Computed values

DFT-r2SCAN run on H_i near the a-Al2O3/bixbyite In2O3(001) interface, depth of 1.2 Å in amorphous Al2O3 from interface 1, 1 O neighbor(s) in charge state +1, 2 In neighbor(s) in charge state -1 (remark: one site in one model; a metastable level in HSE06; its depth differs with its charge; the same calculation in HSE06 missed its lab check) finished: 0/-1 transition level above the VBM of bixbyite In2O3 = 1.07 eV